Calculated properties

We ran hybrid DFT (HSE06) on CuNiPdO4 [Imma] and found that its theoretical band-gap energy is 0.76 eV. When La2SnO5 [No. 62] is calculated with DFT (r2SCAN), the theoretical dE_g^dir/d ln V is -5.29 eV and the hydrostatic bulk modulus is 140 GPa.